DFT results

When CoRh3Bi8 in P1 is calculated with r2SCAN+rVV10, the G is 47 GPa and the Young modulus is 121 GPa.

When MnFeGe2 in P2_1 is calculated with DFT (r2SCAN), the maximum local moment m_max is 2.97 μ_B, the magnetic polarization J is 1.01 T, the abs((N_↑ − N_↓)/(N_↑ + N_↓)) at E_F is 3 % and the lowest energy among non-FM spin configurations, referenced to FM is 9 meV per magnetic atom.

When Zr5O2N4I4 in P-3m1 is calculated with r2SCAN+rVV10, the average volume per atom is 19.0 Å^3/atom.

We ran DFT (r2SCAN) on ilmenite-type CuVO3 in R-3 and found that its formation enthalpy is -1.92 eV/atom.

When Cu3Mo2O9 in P-1 is calculated with r2SCAN+U+rVV10, the bulk modulus B_0 is 55 GPa.

We ran r2SCAN+U on Mn2HfO6 in P-31m and found that its average volume per atom is 10.3 Å^3/atom.

When β-B2O3 in Cmc2_1 is calculated with r2SCAN's bands and phonons, by Fröhlich's formula, the dimensionless Fröhlich carrier–phonon coupling (greater of α_e and α_h, r²SCAN phonons) is 3.6.

We ran r2SCAN+rVV10 on Ag2CuPO4 in P2_1/c and found that its formation enthalpy is -1.26 eV/atom.